Ti-Hf compound TiHf4 (#166)
functional: DFT-PBEsol
density of states within about 0.2 eV of the Fermi level: 1.888 states/eV per atom
spin polarisation near the Fermi level: 5.32 %
Drude plasma energy (mean over directions): 4.467 eV
Drude plasma energy (in the basal plane): 4.454 eV
Drude plasma energy (along c): 4.492 eV
resistivity times mean free path, ρλ (mean over directions): 7.424 10⁻¹⁶ Ω m²